r²SCAN+U run on (111) monoclinic barium dichromate surface in C2/c, no spin finished: surface energy = 0.29 J m-2
r²SCAN+rVV10 run on (0001) rhombohedral Ca2PBr surface in R-3m finished: surface energy = 0.51 J m-2
DFT-r2SCAN run on (001) tetragonal ErNi2P2 surface in I4/mmm, no spin finished: surface energy = 1.50 J m-2
r²SCAN+rVV10 run on (140) orthorhombic perovskite calcium zirconate surface finished: surface energy = 1.64 J m-2